With r2SCAN+rVV10, we obtain for Cl-terminated Si(111) (one Cl per top Si atom) with 6.9 Cl per nm² additionally adsorbed (1.15 nm² surface cell) (remark: a rebuilt layer, which a real surface needn't reach) a mean Bader charge before the modification (lifted surface Si bonded to 1 Cl of the added atoms) of 0.38 e, a mean Bader charge after the modification (lifted surface Si bonded to 1 Cl of the added atoms) of 1.57 e, a mean length of the intact back bonds to Si before the modification (lifted surface Si bonded to 1 Cl of the added atoms) of 2.349 Å and a mean length of the intact back bonds to Si after the modification (lifted surface Si bonded to 1 Cl of the added atoms) of 2.407 Å.

With r2SCAN+rVV10, we obtain for the molybdenum (110) surface with a half-monolayer (2×1) oxygen overlayer in threefold hollow sites, after adsorption of 10.7 fluorine atoms per square nanometer (1.12 nm² surface cell) (remark: a rebuilt layer, which a real surface needn't reach) a mean Bader charge before the modification (lifted surface Mo bonded to 5 F of the added atoms) of 0.62 e, a mean Bader charge after the modification (lifted surface Mo bonded to 5 F of the added atoms) of 2.68 e, a mean length of the intact back bonds to O before the modification (lifted surface Mo bonded to 5 F of the added atoms) of 2.049 Å and a mean length of the intact back bonds to O after the modification (lifted surface Mo bonded to 5 F of the added atoms) of 1.823 Å.

With r2SCAN+rVV10, we obtain for the (0001) face of low quartz (SiO₂), initially adsorbate-free and closed by Si–O–Si linkages, with HCl adsorbed to an areal density of 3.5 nm⁻² (1.44 nm² surface cell) (remark: a rebuilt layer, which a real surface needn't reach) a mean Bader charge before the modification (surface Si bonded to 1 Cl of the added atoms) of 3.35 e, a mean Bader charge after the modification (surface Si bonded to 1 Cl of the added atoms) of 3.29 e, a mean length of the intact back bonds to O before the modification (surface Si bonded to 1 Cl of the added atoms) of 1.605 Å and a mean length of the intact back bonds to O after the modification (surface Si bonded to 1 Cl of the added atoms) of 1.614 Å.

Calculations on initially bare InP(110), after adsorbing 4.1 HBr per nm² (1.47 nm² cell) with r2SCAN+rVV10 yield a mean Bader charge before the modification (surface P bonded to 1 H of the added atoms) of -0.83 e, a mean Bader charge after the modification (surface P bonded to 1 H of the added atoms) of -0.14 e, a mean length of the intact back bonds to In before the modification (surface P bonded to 1 H of the added atoms) of 2.528 Å and a mean length of the intact back bonds to In after the modification (surface P bonded to 1 H of the added atoms) of 2.545 Å.

With r2SCAN+rVV10, we obtain for the initially bare amorphous InGaZnO₄ surface at an adsorbed HF coverage of 12.0 nm⁻² (1.16 nm² surface cell) (remark: a rebuilt layer, which a real surface needn't reach; one patch of a glass that a learned potential made) a mean Bader charge before the modification (surface In bonded to 3 F of the added atoms) of 1.88 e, a mean Bader charge after the modification (surface In bonded to 3 F of the added atoms) of 2.10 e, a mean length of the intact back bonds to O before the modification (surface In bonded to 3 F of the added atoms) of 2.086 Å and a mean length of the intact back bonds to O after the modification (surface In bonded to 3 F of the added atoms) of 2.122 Å.

Calculations on AlN(10-10), with one F on each top Al and one H on each top N, after adsorbing 4.3 HF per nm² (0.93 nm² surface cell) with r2SCAN+rVV10 (remark: a rebuilt layer, which a real surface needn't reach) yield a mean Bader charge before the modification (surface N bonded to 1 H of the added atoms) of -2.50 e, a mean Bader charge after the modification (surface N bonded to 1 H of the added atoms) of -2.10 e, a mean length of the intact back bonds to Al before the modification (surface N bonded to 1 H of the added atoms) of 1.881 Å and a mean length of the intact back bonds to Al after the modification (surface N bonded to 1 H of the added atoms) of 1.887 Å.

With r2SCAN+rVV10, we obtain for the otherwise clean (101̄0) surface of β-Si₃N₄ at an adsorbed HCl coverage of 2.3 nm⁻² (1.32 nm² surface cell) (remark: a rebuilt layer, which a real surface needn't reach) a mean Bader charge before the modification (surface N bonded to 1 H of the added atoms) of -2.28 e, a mean Bader charge after the modification (surface N bonded to 1 H of the added atoms) of -2.03 e, a mean length of the intact back bonds to Si before the modification (surface N bonded to 1 H of the added atoms) of 1.614 Å and a mean length of the intact back bonds to Si after the modification (surface N bonded to 1 H of the added atoms) of 1.692 Å.

With r2SCAN+rVV10, we obtain for the pristine monoclinic HfO₂(1̄11) slab after adding 6.9 HCl per nm² as adsorbate (1.31 nm² surface cell) (remark: a rebuilt layer, which a real surface needn't reach) a mean Bader charge before the modification (surface O bonded to 1 H of the added atoms) of -1.38 e, a mean Bader charge after the modification (surface O bonded to 1 H of the added atoms) of -1.35 e, a mean length of the intact back bonds to Hf before the modification (surface O bonded to 1 H of the added atoms) of 2.179 Å and a mean length of the intact back bonds to Hf after the modification (surface O bonded to 1 H of the added atoms) of 2.229 Å.

Calculations on initially bare Pd(111), after adsorbing 11.4 H per nm² (0.79 nm² cell) with r2SCAN+rVV10 (remark: r2SCAN+rVV10's magnetism here may be an artefact) yield a mean Bader charge before the modification (surface Pd bonded to 2 H of the added atoms) of -0.04 e, a mean Bader charge after the modification (surface Pd bonded to 2 H of the added atoms) of 0.05 e, a mean length of the intact back bonds to Pd before the modification (surface Pd bonded to 2 H of the added atoms) of 2.754 Å and a mean length of the intact back bonds to Pd after the modification (surface Pd bonded to 2 H of the added atoms) of 2.759 Å.

Calculations on HCl-covered rutile TiO₂(110) (1.7 HCl/nm², initially bare) (1.15 nm² surface cell) with r2SCAN+rVV10 (remark: sensitive to the slab's thickness) yield a mean Bader charge before the modification (surface O bonded to 1 H of the added atoms) of -1.04 e, a mean Bader charge after the modification (surface O bonded to 1 H of the added atoms) of -1.23 e, a mean length of the intact back bonds to Ti before the modification (surface O bonded to 1 H of the added atoms) of 1.817 Å and a mean length of the intact back bonds to Ti after the modification (surface O bonded to 1 H of the added atoms) of 1.997 Å.

Calculations on H/Ru(0001) with 7.9 H atoms nm⁻² adsorbed on the originally clean surface (0.76 nm² surface cell) with r2SCAN+rVV10 yield a mean Bader charge before the modification (surface Ru bonded to 1 H of the added atoms) of -0.06 e, a mean Bader charge after the modification (surface Ru bonded to 1 H of the added atoms) of 0.06 e, a mean length of the intact back bonds to Ru before the modification (surface Ru bonded to 1 H of the added atoms) of 2.656 Å and a mean length of the intact back bonds to Ru after the modification (surface Ru bonded to 1 H of the added atoms) of 2.656 Å.

With r2SCAN+rVV10, we obtain for fluorinated monoclinic ZrO₂(001) with 7.5 bridging F/nm², after adsorption of 5.6 HF/nm² (1.07 nm² surface cell) (remark: a rebuilt layer, which a real surface needn't reach) a mean Bader charge before the modification (surface Zr bonded to 1 F of the added atoms) of 2.70 e, a mean Bader charge after the modification (surface Zr bonded to 1 F of the added atoms) of 2.78 e, a mean length of the intact back bonds to F, O before the modification (surface Zr bonded to 1 F of the added atoms) of 2.123 Å and a mean length of the intact back bonds to F, O after the modification (surface Zr bonded to 1 F of the added atoms) of 2.158 Å.

Calculations on Cl/Al(110) with 6.7 Cl atoms nm⁻² adsorbed on the originally clean surface (0.90 nm² surface cell) with r2SCAN+rVV10 yield a mean Bader charge before the modification (surface Al bonded to 1 Cl of the added atoms) of -0.07 e, a mean Bader charge after the modification (surface Al bonded to 1 Cl of the added atoms) of 0.48 e, a mean length of the intact back bonds to Al before the modification (surface Al bonded to 1 Cl of the added atoms) of 2.789 Å and a mean length of the intact back bonds to Al after the modification (surface Al bonded to 1 Cl of the added atoms) of 2.785 Å.

Calculations on Si0.5Ge0.5(100)-(2×1), with one Cl on each dimer atom, after adsorbing 13.1 O per nm² (1.23 nm² cell) with r2SCAN+rVV10 (remark: a rebuilt layer, which a real surface needn't reach; one random arrangement of the alloy) yield a mean Bader charge before the modification (lifted surface Si bonded to 3 O of the added atoms) of 0.56 e and a mean Bader charge after the modification (lifted surface Si bonded to 3 O of the added atoms) of 3.00 e.

Calculations on a restructured amorphous Al₂O₃ surface bearing OH groups following uptake of 5.4 HF per nm² (1.11 nm² surface cell) with r2SCAN+rVV10 (remark: a rebuilt layer, which a real surface needn't reach; one patch of a glass that a learned potential made) yield a mean Bader charge before the modification (surface O bonded to 1 H of the added atoms) of -1.67 e, a mean Bader charge after the modification (surface O bonded to 1 H of the added atoms) of -1.47 e, a mean length of the intact back bonds to Al before the modification (surface O bonded to 1 H of the added atoms) of 1.833 Å and a mean length of the intact back bonds to Al after the modification (surface O bonded to 1 H of the added atoms) of 1.942 Å.

Calculations on initially bare bixbyite-type In₂O₃(111) after O → 2 Br exchange at 5.1 O sites per nm² (1.78 nm² surface cell) with r2SCAN+rVV10 (remark: a rebuilt layer, which a real surface needn't reach) yield a mean Bader charge before the modification (lifted surface In bonded to 2 Br of the added atoms) of 1.89 e and a mean Bader charge after the modification (lifted surface In bonded to 2 Br of the added atoms) of 1.68 e.